Computed values

We ran LDA on Cd2ZrTiO4S2 [I4mm] (remark: doubtful) and found that its one-third of the trace of the high-frequency dielectric tensor is 7.456.

We ran PBEsol on B3 BeS and found that its one-third of the trace of the high-frequency dielectric tensor is 5.384, its static refractive index n(0) averaged over directions is 2.320 and its signed birefringence (n_ε − n_ω) is 0.000.

When zinc-blende BP [F-43m] is calculated with LDA, the one-third of the trace of the high-frequency dielectric tensor is 9.192, the static refractive index n(0) averaged over directions is 3.032 and the signed birefringence (n_ε − n_ω) is 0.000. Experiment gives it an electronic permittivity of 7.8 (300 K) and a refractive index of 3.34 (at 458 nm, 298 K, Brewster angle).

We ran PBE+D3(BJ) on MgZnO2 [P3m1] and found that its one-third of the trace of the high-frequency dielectric tensor is 3.773 and its static refractive index n(0) averaged over directions is 1.942.

When KBr [Pm-3m] is calculated with PBEsol, the one-third of the trace of the high-frequency dielectric tensor is 2.978, the static refractive index n(0) averaged over directions is 1.726 and the signed birefringence (n_ε − n_ω) is 0.000. Experimentally, KBr (Fm-3m) has a refractive index of 1.54 (IR window material). Experimentally, KBr (phase not stated) has an electronic permittivity of 2.39 (at 5 K or lower).

When LiGaBr4 [Cmmm] (on the lattice of LiAlBr4) is calculated with PBE+D3(BJ) (remark: doubtful), the one-third of the trace of the high-frequency dielectric tensor is 4.728 and the static refractive index n(0) averaged over directions is 2.175.

When GaAlPAs [P3m1] (+1% biaxial strain in the (0001) plane, other dimensions held) is calculated with PBEsol (remark: doubtful), the one-third of the trace of the high-frequency dielectric tensor is 10.64 and the static refractive index n(0) averaged over directions is 3.262.

We ran PBE+D3 on rock-salt NaCl [Fm-3m] and found that its one-third of the trace of the high-frequency dielectric tensor is 2.503, its static refractive index n(0) averaged over directions is 1.582 and its signed birefringence (n_ε − n_ω) is 0.000. Experiment gives it an electronic permittivity of 2.25 (table mostly at 300 K) and a refractive index of 1.544 (halite, cubic, at 589 nm).

We ran PBE+D3(BJ) on ordered Hf0.5Zr0.5S2 [P2/m] (-2% biaxial strain in the (100) plane) (remark: doubtful) and found that its one-third of the trace of the high-frequency dielectric tensor is 10.45 and its static refractive index n(0) averaged over directions is 3.232.

We ran PBE+D3(BJ) on trigonal Se [P3221] (+1% biaxial strain in the (0001) plane, other dimensions held) (remark: doubtful) and found that its one-third of the trace of the high-frequency dielectric tensor is 20.37 and its static refractive index n(0) averaged over directions is 4.513. As measured, unstrained Se (P3121) has an electronic permittivity of 6.6 (in the basal plane, crystalline, infrared) and a refractive index of 3 (at 589 nm, in the basal plane, uniaxial form).

We ran PBEsol on hexagonal ZnTe [P63mc] (remark: doubtful) and found that its one-third of the trace of the high-frequency dielectric tensor is 8.816 and its static refractive index n(0) averaged over directions is 2.969. Experimentally, ZnTe (F-43m) has a refractive index of 3.1 (300 K, near the band gap, on its long-wavelength side). Experimentally, ZnTe (cubic, F-43m) has an electronic permittivity of 7.3 (300 K).

We ran PBEsol on cubic Cs2AgInCl6 (-2% uniaxial strain along [111]) (remark: doubtful) and found that its one-third of the trace of the high-frequency dielectric tensor is 4.009 and its static refractive index n(0) averaged over directions is 2.002.

When defect chalcopyrite HgAl2Se4 (+3% biaxial strain in the (110) plane) is calculated with PBEsol (remark: doubtful), the one-third of the trace of the high-frequency dielectric tensor is 7.357 and the static refractive index n(0) averaged over directions is 2.712.

We ran PBE+D3(BJ) on WMoS3Se [P3m1] (remark: doubtful) and found that its one-third of the trace of the high-frequency dielectric tensor is 12.73 and its static refractive index n(0) averaged over directions is 3.568.

We ran PBEsol on altaite (PbTe) (-1% biaxial strain in the (001) plane) (remark: doubtful) and found that its one-third of the trace of the high-frequency dielectric tensor is 31.50 and its static refractive index n(0) averaged over directions is 5.612. Experimentally, unstrained PbTe (Fm-3m) has an electronic permittivity of 32.8 (low temperature) and a refractive index of 5.5 (at 10600 nm, 298 K).

When ordered In0.5Al0.5N [P3m1] (-0.5% biaxial strain in the (0001) plane) is calculated with PBEsol (remark: doubtful), the one-third of the trace of the high-frequency dielectric tensor is 6.361.